WSSe [P-3m1], free-standing 2D crystal, 1 layer
functional: LDA+SOC
remark: doubtful
EA: 3.68 eV

InB2N3, free-standing 2D crystal
functional: DFT (PBE)
EA: 1.85 eV

(100)-oriented BiLaOSe2 surface [P4/nmm], 8.2 Å film
functional: HSE06@PBE
EA: 4.04 eV

rock-salt BaTe [Fm-3m], (110) surface, 4.9 Å film
functional: DFT (PBEsol)
EA: 2.15 eV
observed: BaTe (cubic, Fm-3m): electron affinity 1.43 eV (298 K)

(11-20)-oriented ordered In0.75Ga0.25N surface [R3m], 8.6 Å film
functional: hybrid DFT (HSE06)
EA: 4.43 eV

(010)-oriented Ge2N2O surface [Cmc2_1], 5.8 Å film
functional: DFT (PBEsol)
EA: 4.83 eV

ordered Hf0.5Zr0.5S2 [C2/m], free-standing 2D crystal, 1 layer
functional: r2SCAN+rVV10
EA: 5.22 eV

(010)-oriented CsGeBr2Cl surface [Cm], 8.0 Å film
functional: rSCAN
EA: 2.78 eV